Relaxed structures from a DFT study of Mg on B's site next to N on B's site in BN (P63/mmc); at the measured lattice

They can include metastable forms, forms that only their symmetry keeps from distorting, and reference structures, such as a clean host or a free molecule. Many lattices were held, and may come from another functional. Learned potentials proposed many of the starting structures, and made any amorphous part.

A supercell with the defect (82 B, 1 Mg and 85 N atoms, charge +2, net moment 1 μB), relaxed in HSE06:
168
Lattice="-8.764 6.5056 -6.661 -8.764 6.5056 6.661 8.764 6.5056 -6.661" pbc="T T T"
N 0.032 11.517 -11.702
Mg -1.201 12.211 -10.379
B -6.263 9.393 -8.32
B -3.765 9.389 -8.277
B 1.263 9.39 -8.278
B 3.761 9.393 -8.32
N -5.009 10.118 -8.293
N 2.507 10.118 -8.294
B -5.019 11.561 -8.279
N -6.261 12.286 -8.316
N -1.251 12.287 -8.267
B -6.263 13.733 -8.32
N -5.006 14.456 -8.301
B -5.009 15.905 -8.316
N -6.258 16.624 -8.335
B -1.252 9.388 -8.241
N -2.506 10.118 -8.229
N 0.002 10.119 -8.228
B -2.533 11.549 -8.179
B 0.029 11.548 -8.169
N -3.759 12.287 -8.229
B -3.765 13.738 -8.246
B -1.253 13.764 -8.186
N -2.504 14.459 -8.241
N -6.28 5.11 -5.058
N 3.75 5.079 -5.054
N -8.734 9.388 -5.07
B -10.029 10.152 -5.052
B -7.458 10.153 -5.052
N -9.998 11.568 -5.051
B -8.751 12.303 -5.056
N -8.754 13.732 -5.064
B -10.011 14.444 -5.085
B -7.499 14.456 -5.062
N -10.012 15.883 -5.119
N -7.497 15.895 -5.091
B -8.746 16.607 -5.116
B -6.267 16.653 -5.058
N -3.772 5.094 -4.999
N -1.259 5.089 -4.987
N 1.25 5.085 -5.001
B -7.571 5.767 -5.047
B -5.022 5.812 -5.014
B -2.512 5.81 -4.988
B -0.005 5.808 -4.99
B 2.496 5.806 -5.017
B 4.992 5.8 -5.045
N -7.602 7.329 -4.951
N -5.045 7.264 -4.988
N -2.516 7.256 -4.984
N 0.004 7.253 -4.988
N 2.529 7.251 -5.007
N 5.08 7.253 -5.008
B -6.263 8.014 -4.982
B -3.764 7.979 -4.98
B -1.252 7.974 -4.979
B 1.261 7.971 -4.991
B 3.783 7.971 -5.014
B 6.297 8.042 -4.981
N -6.243 9.432 -5
N -3.75 9.422 -4.974
N -1.248 9.419 -4.975
N 1.257 9.414 -4.984
N 3.767 9.413 -5.01
B -2.493 10.145 -4.969
B 0.004 10.139 -4.973
B 2.503 10.135 -4.992
B -4.976 10.158 -4.985
N -7.504 11.571 -5.048
N -4.996 11.59 -4.991
N -2.499 11.591 -4.976
N 0.002 11.586 -4.979
B -6.243 12.307 -5.017
B -3.745 12.321 -4.977
B -1.247 12.315 -4.966
N -6.25 13.743 -5.022
N -3.753 13.764 -4.983
N -1.252 13.76 -4.979
B -5.005 14.485 -5.005
B -2.503 14.488 -4.977
N -5.014 15.934 -5.017
N 6.145 4.966 -4.872
N -8.764 8.044 -4.943
N -9.874 7.44 -4.788
B -2.503 2.888 -1.672
B -0.001 2.888 -1.673
N -3.754 3.612 -1.666
N -1.251 3.611 -1.669
N 1.252 3.611 -1.662
B -3.752 5.057 -1.671
B -1.252 5.059 -1.685
B 1.249 5.058 -1.674
N -5.006 5.781 -1.651
N -2.503 5.78 -1.682
N 0 5.78 -1.683
B -5.003 7.226 -1.651
B -2.502 7.226 -1.683
B 0 7.227 -1.687
N -3.756 7.949 -1.672
N -1.251 7.949 -1.686
N 1.253 7.949 -1.68
B -3.754 9.395 -1.669
B -1.251 9.395 -1.677
B 1.252 9.396 -1.677
N -12.519 10.121 -1.655
N -7.512 10.121 -1.656
N -5.008 10.118 -1.667
N -2.504 10.117 -1.668
N 0.001 10.117 -1.675
B -15.024 11.564 -1.671
B -12.521 11.569 -1.665
B -10.016 11.573 -1.658
B -7.51 11.571 -1.664
B -5.007 11.565 -1.666
B -2.502 11.563 -1.668
B -0.001 11.562 -1.666
N -13.772 12.288 -1.67
N -11.267 12.29 -1.667
N -8.763 12.29 -1.669
N -6.259 12.288 -1.672
N -3.755 12.286 -1.658
N -1.252 12.286 -1.672
B -13.773 13.731 -1.663
B -11.269 13.734 -1.65
B -8.761 13.735 -1.652
B -6.257 13.733 -1.665
B -3.755 13.731 -1.664
B -1.252 13.727 -1.665
N -15.025 14.455 -1.656
N -7.51 14.457 -1.652
N -5.006 14.455 -1.663
N -2.503 14.454 -1.655
B -6.247 5.054 -1.614
N -7.509 5.782 -1.564
B -7.502 7.231 -1.576
N -6.26 7.95 -1.636
N -8.763 7.953 -1.581
B -11.27 9.409 -1.618
B -8.762 9.41 -1.613
B -6.257 9.399 -1.648
N -10.015 10.122 -1.644
N -12.521 14.456 -1.648
N -10.015 14.459 -1.635
N -2.5 2.943 1.618
B -3.775 3.654 1.628
N -3.757 5.08 1.634
B -2.503 5.789 1.618
N -5.017 7.234 1.648
N -2.502 7.223 1.608
B -3.764 7.934 1.616
N -6.263 9.416 1.646
N -3.772 9.375 1.591
B -5.015 10.126 1.615
B -2.513 10.058 1.578
N -6.261 5.072 1.671
B -7.512 5.802 1.683
B -5.018 5.797 1.654
N -7.514 7.248 1.679
B -8.764 7.977 1.684
B -6.265 7.968 1.66
N -11.273 9.428 1.677
N -8.767 9.423 1.677
B -10.02 10.149 1.679
B -7.516 10.144 1.663
B -12.526 10.15 1.663
N -7.512 5.781 4.997
B -7.513 7.224 4.994
N -8.764 7.948 5.014
